Computed values

1. crystalline WZrC2 on amorphous Al2O3 with 7 O/nm² between them: r2SCAN with HSE06 band edges (remark: a learned potential made the glass; doubtful) Schottky barrier Φp 3.872 eV
2. amorphous Sn₀.₆Ta₀.₄O₂.₂ on a 4H-SiC substrate: r2SCAN with hybrid band edges (remark: a learned potential made the glass) valence band offset (barrier for holes) 2.214 eV
3. largely disordered MoY on amorphous HfO2: r2SCAN with HSE06 band edges (remark: a learned potential made the glass; doubtful) Schottky barrier Φp 4.568 eV
4. amorphous Al0.9Zn0.1O1.45 on 4H-SiC: r2SCAN with hybrid band edges (remark: a learned potential made the glass) valence band offset (barrier for holes) 3.243 eV
5. film of crystalline ZrAlC₂ on amorphous HfO₂: r2SCAN with HSE06 band edges (remark: a learned potential made the glass; doubtful) Schottky barrier Φp 4.436 eV
6. film of GaRe on amorphous ZrO₂: r2SCAN with HSE06 band edges (remark: a learned potential made the glass; doubtful) Schottky barrier Φp 3.973 eV
7. LuRu on amorphous ZrO2: r2SCAN with HSE06 band edges (remark: a learned potential made the glass; doubtful) Schottky barrier Φp 4.28 eV
8. Os3Pt on amorphous SiO2: r2SCAN with HSE06 band edges (remark: a learned potential made the glass; doubtful) Schottky barrier Φp 4.489 eV
9. amorphous TiₓSi₁₋ₓO₂ (x = 0.9) on a 4H-SiC substrate: r2SCAN with hybrid band edges (remark: a learned potential made the glass) valence band offset (barrier for holes) 2.062 eV
10. amorphous Si₀.₉Dy₀.₁O₁.₁₉N₀.₅₁ on a 4H-SiC substrate: r2SCAN with hybrid band edges (remark: a learned potential made the glass; 4f levels left out) valence band offset (barrier for holes) 1.611 eV
11. film of crystalline IrRe on amorphous Al₂O₃, with 7 O/nm² at the interface: r2SCAN with HSE06 band edges (remark: a learned potential made the glass; doubtful) Schottky barrier Φp 2.675 eV
12. film of Pd on amorphous SiO₂: r2SCAN with HSE06 band edges (remark: a learned potential made the glass; doubtful) Schottky barrier Φp 4.411 eV
13. film of crystalline Nb₃WC₄ on amorphous Al₂O₃, with 2 O/nm² at the interface: r2SCAN with HSE06 band edges (remark: a learned potential made the glass; doubtful) Schottky barrier Φp 3.144 eV
14. largely disordered BeNi on amorphous Al2O3 with 4.5 O/nm² between them: r2SCAN with HSE06 band edges (remark: a learned potential made the glass; doubtful) Schottky barrier Φp 3.604 eV
15. crystalline Nb3V on amorphous ZrO2 with 7 O/nm² between them: r2SCAN with HSE06 band edges (remark: a learned potential made the glass; doubtful) Schottky barrier Φp 3.895 eV
16. film of InNi on amorphous ZrO₂: r2SCAN with HSE06 band edges (remark: a learned potential made the glass; doubtful) Schottky barrier Φp 3.812 eV